{"compound": "tetragonal LaCuTe", "space_group": "P4/nmm", "method": "PET-OMat-S (machine-learned potential)", "V/N [Å³/atom]": 27.6}
{"compound": "tetragonal PdAuZn", "space_group": "I4mm", "system": "under biaxial strain of +0.75% in the (001) plane", "method": "HSE06", "V/N [Å³/atom]": 15.5}
{"compound": "monoclinic Li2Pb2Se3", "space_group": "C2/m", "method": "r2SCAN+SOC", "V/N [Å³/atom]": 25.9}
{"compound": "orthorhombic ordered SnS0.5Se0.5", "space_group": "Pmn2_1", "method": "rVV10", "V/N [Å³/atom]": 27.5}
{"compound": "Sc2RuAg2", "space_group": "I4/mmm", "method": "r2SCAN", "V/N [Å³/atom]": 17.7}
{"compound": "MoSi2-type Cr2Al", "system": "under biaxial strain of +1.6% in the (110) plane", "method": "MACE-MPA-0 (machine-learned potential)", "V/N [Å³/atom]": 13.1}
{"compound": "monoclinic Na3In3Se4S2", "space_group": "C2/m", "method": "r2SCAN", "V/N [Å³/atom]": 23.2}
{"compound": "CsRbAuF6", "space_group": "Cm", "system": "+2% biaxial strain in the (010) plane", "method": "r2SCAN", "V/N [Å³/atom]": 18.5}
{"compound": "rhombohedral niobium(IV) sulfide (NbS2)", "space_group": "R-3m", "system": "at a pressure of 0.5 GPa", "method": "HSE06+D3(BJ)", "V/N [Å³/atom]": 18.2}
{"compound": "tetragonal ZnTl2Cl2", "space_group": "I4/mmm", "method": "PET-MAD-S 1.6 (machine-learned potential)", "V/N [Å³/atom]": 37.0}
{"compound": "tetragonal Co2PdPt5", "space_group": "I4/mmm", "system": "uniaxial strain ∥ [001]: +1.2%", "method": "MACE-MPA-0 (machine-learned potential)", "V/N [Å³/atom]": 14.7}
{"compound": "trigonal HfSn3S4Se4", "space_group": "P3m1", "method": "rVV10", "V/N [Å³/atom]": 25.3}
{"compound": "Ti2MoAu", "space_group": "Fm-3m", "method": "PBEsol+SOC", "V/N [Å³/atom]": 15.6}
{"compound": "tetragonal B2PAs", "space_group": "P-4m2", "system": "at a pressure of 16 GPa", "method": "r2SCAN+D3(BJ)-ATM", "V/N [Å³/atom]": 11.5}
{"compound": "tetragonal Rb2GeF4Br2", "space_group": "I4/mmm", "system": "under biaxial strain of +1.5% in the (100) plane", "method": "PBEsol", "V/N [Å³/atom]": 25.4}
{"compound": "tetragonal calcium thioaluminate (CaAl2S4)", "space_group": "P-42m", "method": "LDA", "V/N [Å³/atom]": 23.7}